Simulation summary

monoclinic Ga$_{2}$VI$_{8}$ (C2/m) / r2SCAN+U+rVV10 / conduction-band density-of-states effective mass 1.0 m_0 / effective density of states at the conduction band edge at 300 K 2.6e+19 cm^-3 / energy of the next same-spin conduction band above the lowest conduction band 0.44 eV / m$_{h}$* 6.1 m_0 / m$_{h}$* (DOS) 4.8 m_0 / N$_{V}$ (300 K) 2.6e+20 cm^-3